{"formula": "In2Al2SbAs3", "sg": "P-4m2, #115", "case": "+1.5% uniaxial strain along [001]", "xc": "MACE-MPA-0 (machine-learned potential)", "min. optical phonon freq. at Γ (imag. as negative) [cm⁻¹]": 41.78}
{"formula": "Sr2AuZn", "sg": "R3m, #160", "xc": "PET-OMat-S (machine-learned potential)", "min. optical phonon freq. at Γ (imag. as negative) [cm⁻¹]": 67.85}
{"formula": "Ag2PS3", "sg": "Imm2", "xc": "r²SCAN", "min. optical phonon freq. at Γ (imag. as negative) [cm⁻¹]": 41.23}
{"formula": "Rb2CaCl4", "sg": "I4/mmm, #139", "xc": "PET-MAD-S 1.6 (machine-learned potential)", "E_form [eV per atom]": -2.48}
{"formula": "Cd4SeTe3", "sg": "P-4m2, #115", "xc": "GGA-PBEsol", "min. optical phonon freq. at Γ (imag. as negative) [cm⁻¹]": 31.74, "average κ_L at 300 K [W/(m·K)]": 4.582, "basal-plane (⊥ c) lattice thermal conductivity at T = 300 K [W/(m·K)]": 4.679, "κ_L along the c axis at 300 K [W/(m·K)]": 4.388, "isotopically pure lattice thermal conductivity κ_pure at 300 K, averaged over x, y and z [W/(m·K)]": 4.651}
{"formula": "Pb2MgSnTe4", "sg": "P2/m, #10", "xc": "r²SCAN", "remark": "doubtful", "m_e* [m_e]": 0.23}
{"formula": "MgZrGa2", "sg": "P4/mmm, #123", "xc": "SOGGA", "min. optical phonon freq. at Γ (imag. as negative) [cm⁻¹]": 133.7}
{"formula": "ZnHg3Te4", "sg": "R3m, #160", "xc": "MS-PBEl", "remark": "doubtful: it includes the strain energy of another functional's geometry", "E_form [eV per atom]": -0.26}
{"formula": "CdZn3Te4", "sg": "P-43m", "xc": "HSE06", "E_form [eV per atom]": -0.60}
{"formula": "Al3BP4", "sg": "Amm2, #38", "xc": "HSE06", "volume [A^3/atom]": 18.2}
{"formula": "Na2ZnCl4", "sg": "Cmmm", "xc": "G0W0+BSE", "binding energy of the first direct exciton [eV]": 1.583, "E_X (lowest bright state) [eV]": 6.379, "n_BSE(589 nm)": 1.664}
{"formula": "VSe (vanadium(II) selenide)", "sg": "P6_3/mmc, #194", "case": "+2% uniaxial strain along [0001], other dimensions held", "xc": "PBEsol+DMFT", "remark": "not the ground state", "max. long-lived d moment (PM state) [μB]": 2.965, "largest unscreened (instantaneous) d-shell local moment [μB]": 3.110}